DFT results

| compound | system | method | remark | number of contacts from film Hf to electrode Nb, normalized by interface area [per nm²] | shortest distance from a film hafnium atom to an electrode niobium atom [Å] | average length of interfacial contacts between Hf atoms of the film and Nb atoms of the electrode [Å] |
|---|---|---|---|---|---|---|
| polar Pca2_1 HfO$_{2}$(001) slab between the N faces of two NbN(111) electrodes shorted together | 8 cation planes thick, rock-salt NbN strained to fit the film, abrupt single-domain model, polarization counted from cubic fluorite, at the interface that the polarization points away from | r2SCAN+rVV10 | not checked against measurements; an electrode reconstructed; the film reconstructed here | 20.4 | 3.29 | 3.66 |